Formula & Space group & Case & Functional & Remark & Defect formation enthalpy ΔH_f [eV] \\
\hline
Nb2MoReS8 & Pmm2, #25 & neutral vacant Nb site (site 2 of 2), vs. pure elements, 24 atoms/cell & LDA & doubtful: it includes the strain energy of another functional's geometry & 7.63 \\
MgO2 & Pa-3 & neutral Li interstitial, 24-atom cell, Mg-rich & r²SCAN & - & 1.76 \\
NaPt3B & P6/mmm, #191 & neutral vacant Na site (14-fold site), vs. pure elements, 30 atoms/cell & LDA & doubtful: it includes the strain energy of another functional's geometry & 2.14 \\
ordered AlAs0.25Sb0.75 & Cm, #8 & neutral Sb on the As site, vs. pure elements, 32 atoms/cell & LDA & doubtful: it includes the strain energy of another functional's geometry & 0.36 \\
ordered In0.5Ga0.5As & Amm2, #38 & neutral Ga on the In site (site 3 of 3), vs. pure elements, 32 atoms/cell & GGA-PBE & - & -0.18 \\
TiMo7N8 & P3m1, #156 & neutral H interstitial defect, vs. pure elements, 32 atoms/cell & r²SCAN & - & 1.92 \\
lithium hydroxide & - & neutral vacant O site in a sheet, vs. pure elements, 24 atoms/cell & r²SCAN & - & 4.23 \\
V6GaGe & Pm-3, #200 & neutral Ga on the Ge site, vs. pure elements, 32 atoms/cell & MACE-MPA-0 (machine-learned potential) & - & 0.51 \\